{"compound": "KCu4S3", "space_group": "#123", "system": "at the r2SCAN equilibrium geometry", "method": "LAK", "ballistic conductance per unit area across the (001) plane [×10¹⁵ S/m²]": 0.104, "ballistic conductance per unit area across the (100) plane [×10¹⁵ S/m²]": 0.312, "ballistic conductance per unit area across the (110) plane [×10¹⁵ S/m²]": 0.287, "ballistic conductance per unit area across the (101) plane [×10¹⁵ S/m²]": 0.297, "ballistic conductance per unit area across the (111) plane [×10¹⁵ S/m²]": 0.280}